First-principles data

| Crystal | Space group | System | Theory | Remark | Number of Si lattice sites left unoccupied | Residual misplaced atom count (interstitial, shifted or anti-site) | Number of atoms relocated to another lattice site of their own species | Distance between the initial and final positions of the primary knock-on atom (PKA) [Å] |
|---|---|---|---|---|---|---|---|---|
| silicon | Fd-3m | lattice Si atom given an initial recoil energy, E_PKA = 24.8 eV, one run, T = 0 K, 144 atoms, CN = 4 (Si), initial velocity along [0.33 0.32 1], 30° off the PKA→bonded neighbor vector, impact parameter b = 1.2 Å to Si 2.0 Å ahead | r2SCAN molecular dynamics | from the last frame, without relaxing | 1 | 1 | 2 | 5.2 |